Compound  Symmetry  Functional  Energy of mixing from Ga2GeTe and Ga2GeSe in the I-42d structure [meV/atom]
Ga4Ge2TeSe  I-4  MS-PBEl  7.007